First-principles data

Pb₄Sn₄Se₂SbTe₅ [Cm], well-separated dopants
functional: CHGNet 0.3.0 (machine-learned potential)
interaction energy of the pair (negative for attraction): 0.127 eV

Sr2In2O5 [C2/m]
functional: SevenNet-0 (machine-learned potential)
lowest optical phonon at the zone centre (negative if imaginary): 96.22 cm⁻¹

Rh₄Fe [I4/mmm]
functional: MACE-MPA-0 (machine-learned potential)
volume: 13.9 Å³ per atom

1T-platinum(IV) selenide
functional: optB88-vdW
density of states within about 0.4 eV of the Fermi level: 0.251 states/eV per atom

YLuS₃ [Cmcm]
functional: PBEsol
volume: 21.2 Å³ per atom

Sc₂WBiO₈ [Cmmm], neutral scandium vacancy defect (v_Sc), supercell of 24 atoms
functional: r2SCAN
density of states within about 0.4 eV of the Fermi level: 0.458 states/eV per atom

perovskite potassium vanadium trifluoride [Pm3̄m]
functional: vdW-DF-cx
remark: not the ground state
largest spin moment on one atom: 2.679 μB

Pt₄Au₅ [I4/mmm], neutral hydrogen at an interstitial site (Hᵢ), 27-atom host supercell, Pt-rich regime
functional: HSE06
remark: doubtful: it includes the strain energy of another functional's geometry
defect formation energy: 0.08 eV